DFT results

MnRbCsCl₄ (P2₁/m)
functional: r2SCAN+U+rVV10
mean Bader basin volume V_Bader of Cs: 38.8 Å3
mean Bader basin volume V_Bader of Rb: 27.7 Å3
mean Bader basin volume V_Bader of Mn: 13.6 Å3
mean Bader basin volume V_Bader of Cl: 35.2 Å3

dellaite (Ca₆Si₃O₁₃H₂)
functional: r2SCAN meta-GGA
mean Bader basin volume V_Bader of Ca: 11.9 Å3
mean Bader basin volume V_Bader of H: 2.9 Å3
mean Bader basin volume V_Bader of Si: 2.8 Å3
mean Bader basin volume V_Bader of O: 16.3 Å3

elpasolite-type N₂H₈NaInF₆
functional: r2SCAN meta-GGA
mean Bader basin volume V_Bader of Na: 7.1 Å3
mean Bader basin volume V_Bader of In: 11.0 Å3
mean Bader basin volume V_Bader of N: 14.0 Å3
mean Bader basin volume V_Bader of H: 2.5 Å3
mean Bader basin volume V_Bader of F: 15.2 Å3

Sn₂MgBa (Pnma)
functional: r2SCAN meta-GGA
mean Bader basin volume V_Bader of Ba: 30.6 Å3
mean Bader basin volume V_Bader of Mg: 8.9 Å3
mean Bader basin volume V_Bader of Sn: 43.8 Å3

Cu₄Y₃P₄O₂ (I4/mmm)
functional: r2SCAN meta-GGA
mean Bader basin volume V_Bader of Y: 13.7 Å3
mean Bader basin volume V_Bader of Cu: 12.4 Å3
mean Bader basin volume V_Bader of P: 20.4 Å3
mean Bader basin volume V_Bader of O: 12.7 Å3

C12H12N4O4Zn (P-1)
functional: r2SCAN+rVV10
mean Bader basin volume V_Bader of Zn: 10.2 Å3
mean Bader basin volume V_Bader of C: 10.1 Å3
mean Bader basin volume V_Bader of O: 15.8 Å3
mean Bader basin volume V_Bader of N: 13.0 Å3
mean Bader basin volume V_Bader of H: 6.3 Å3

LiLaSe2 (R-3m)
functional: r2SCAN+rVV10
mean Bader basin volume V_Bader of Li: 4.3 Å3
mean Bader basin volume V_Bader of La: 21.7 Å3
mean Bader basin volume V_Bader of Se: 38.4 Å3

MgMnVP₂O₈F₂ (P-1)
functional: r2SCAN+U
mean Bader basin volume V_Bader of Mg: 4.4 Å3
mean Bader basin volume V_Bader of Mn: 9.7 Å3
mean Bader basin volume V_Bader of V: 7.0 Å3
mean Bader basin volume V_Bader of P: 2.8 Å3
mean Bader basin volume V_Bader of O: 15.5 Å3
mean Bader basin volume V_Bader of F: 13.5 Å3

Rh₅CoTa₄ (P-1)
functional: r2SCAN meta-GGA
mean Bader basin volume V_Bader of Ta: 13.4 Å3
mean Bader basin volume V_Bader of Co: 12.8 Å3
mean Bader basin volume V_Bader of Rh: 16.7 Å3

Sr(PF6)2 (P-4m2)
functional: r2SCAN+rVV10
mean Bader basin volume V_Bader of Sr: 15.8 Å3
mean Bader basin volume V_Bader of P: 2.2 Å3
mean Bader basin volume V_Bader of F: 14.3 Å3

TcLiCsI₆ (P312)
functional: r2SCAN+rVV10
mean Bader basin volume V_Bader of Cs: 40.5 Å3
mean Bader basin volume V_Bader of Li: 3.9 Å3
mean Bader basin volume V_Bader of Tc: 16.0 Å3
mean Bader basin volume V_Bader of I: 48.5 Å3

Ra2UZrO6 (Fm-3m)
functional: r2SCAN+U
mean Bader basin volume V_Bader of Ra: 26.5 Å3
mean Bader basin volume V_Bader of U: 16.3 Å3
mean Bader basin volume V_Bader of Zr: 10.0 Å3
mean Bader basin volume V_Bader of O: 14.6 Å3